DFT results

| Compound | System | Theory | Remark | Segregation energy from the film's middle (negative if favorable) [eV per Al] |
|---|---|---|---|---|
| a free-standing (001) film of 6 cation layers cut from monoclinic (P21/c) HfO2 | 2×1 cell, bare, doped with 1 Al for Hf and 1 interstitial H per 53 Å² cell, dopants in the outermost cation layer | r2SCAN+rVV10 | this method missed its lab check | -2.276 |